crystal	space group	system	method	remark	result
bare Ta(110) slab	-	surface Ta atom (bonded to 10 Ta, and to F and Cl of the adsorbate; level with the adsorbate-free surface's top heavy atom; one of 2 alike) beside reacted ClF3 (split into Cl (on Ta) and 3 × F (on Ta)), adsorbed at a surface density of 0.81 × 10¹⁴ per cm²	r2SCAN on r2SCAN+rVV10 geometries	other products may be lower	Bader charge of Ta (ground state) 0.34 e; Bader charge of Ta (with the core hole, counting its charge) -0.33 e; range of the initial-state Ta 4f7/2 shifts over the like atoms (highest less lowest) 0.08 eV
CoSi2	Fm-3m	Ir impurity, chemical potentials bounded by the elemental phases or spontaneous vacancy formation, competing compounds not considered	RPBE on r2SCAN geometries	not checked against measurements	equilibrium activation energy of diffusion as an interstitial, from its most stable site (Co-rich) 2.73 eV; equilibrium activation energy of diffusion as an interstitial, from its most stable site (Si-rich) 3.31 eV
amorphous mixed oxide of indium, gallium and zinc in the atomic proportions 2:1:1	-	O atom (bonded to 3 In; 3.26 Å from the defect) at interstitial H (charge +1; as a hydroxyl; nearest metals Ga at 2.3 Å, In at 2.6 Å, In at 2.8 Å, Ga at 3.1 Å and In at 3.2 Å)	DFT (r2SCAN)	such values missed their lab check; a learned potential made the glass; includes a lasting rearrangement of the glass	quadrupole coupling C_Q of ¹⁷O 4.55 MHz; field-gradient asymmetry η 0.58
baddeleyite (ZrO2)	-	La dopant on a Zr site, M_tot = 3 μ_B at q = +2, M_tot = 2 μ_B at q = +1	DD-r2SCAN	the same atoms are lower as another defect; the host also self-traps holes; such values missed their lab check	vertical photoionization energy (hole release from charge +2) 2.09 eV
tausonite (SrTiO3)	-	Au at an interstitial site	hybrid DFT (HSE06)	a lower state may be missing; spin-orbit coupling matters here, and is left out; less sure for a partly filled d or f shell; the host's gap is unsure; this method missed its lab check	transition level above valence band (+3/+1) 2.12 eV; transition level below conduction band (+3/+1) 1.21 eV
CHOH(ads) on Cl-precovered Mo(321) with an Cl areal density of 7.2 × 10^14 cm⁻²	-	surface cell area 1.11 nm²	RPBE//rev-vdW-DF2	the same calculation in rev-vdW-DF2 missed its lab check on clean surfaces	formation energy (against CH4(g), H2O(g) and H2(g)) 2.20 eV; change in adsorption energy from the clean surface (positive if weaker) 0.47 eV
HfF4(100) with one added HfF4 unit	-	reaction Hf* + 4 F* + 2 CO(g) → HfF4(CO)2(g) at the added Hf atom (originally bonded to 6 F), 1.52 nm² surface cell	HSE06-D3(BJ)//r2SCAN+rVV10	not checked against measurements	overall reaction energy per atom removed 1.14 eV
2×1-reconstructed Si(100) slab with both atoms of every dimer singly F-terminated	-	O atom (in CO2; bonded to C, and to Si of the surface) of reacted CO2 (inserted into a surface Si-Si bond), adsorbed at a surface density of 0.85 × 10¹⁴ per cm²	r2SCAN on r2SCAN+rVV10 geometries	other products may be lower	Bader charge of O (ground state) -1.39 e; Bader charge of O (with the core hole, counting its charge) -0.81 e; adsorbate's gain of Bader electrons with the core hole (which overstates the charge transfer) 0.36
a single Ag adatom at a close-packed step of Rh(100)	-	-	DFT (PBEsol)	-	distance to the nearest Rh atom (at the step's foot) 2.73 Å; Bader charge (at the step's foot) 0.08 e; magnitude of its Hirshfeld spin moment (at the step's foot) 0.00 μB
Si-C bond breaking by HF in the water-solvated Si(OH)3-CH3 cluster model of a low-permittivity organosilicate	-	no further explicit waters, etchant at 1 mol/L, an alternative to the lowest path found, direct path with no adduct	r2SCAN-D4/SMD//B3LYP-D4	this method missed its lab check	Gibbs energy barrier at 25 °C (largest rise from the reactants or any minimum reached first) 149.6 kJ/mol
ordered Hf0.5Zr0.5O2	Pc	Si dopant on a Hf site neighboring a Sr dopant on a Hf site, ordered alloy, ground-state structure in each charge state	DD-r2SCAN	not checked against measurements	relaxation volume (charge -2, Fermi level at the valence band top) 10.6 Å³; relaxation volume (charge -2, Fermi level at the conduction band bottom) 6.3 Å³; slope of the formation energy with tensile biaxial strain in the (001) plane (charge -2, Fermi level at the valence band top) -191 meV/%; slope of the formation energy with tensile strain under uniaxial stress along [100] (charge -2, Fermi level at the valence band top) -20 meV/%
vapor-phase exchange reaction of IrCl(CO)3 with SiH3N(CH3)2 yielding Ir(N(CH3)2)(CO)3 and SiH3Cl	-	-	ωB97X-D3(BJ)	-	Ir-Cl distance (reacting bond in the first reactant) 2.33 Å; Ir-Cl Mayer bond order (reacting bond in the first reactant) 0.75; Hirshfeld charge on the Ir in the first reactant 0.00 e; Si-N distance (reacting bond in the second reactant) 1.72 Å; Si-N Mayer bond order (reacting bond in the second reactant) 1.11; Hirshfeld charge on the Si in the second reactant 0.34 e